O-terminated diamond(100) contacted by Pd₅B₂ by r2SCAN meta-GGA → interface energy E_int -0.74 J m⁻²
AlAs(110) contacted by Mo by r2SCAN meta-GGA → interface energy E_int 1.40 J m⁻²
β-Ga₂O₃(100) contacted by Mg₂Au by r2SCAN meta-GGA → interface energy E_int -3.04 J m⁻²
AlN(10-10) contacted by MoAl₅ by r2SCAN meta-GGA → interface energy E_int 1.76 J m⁻²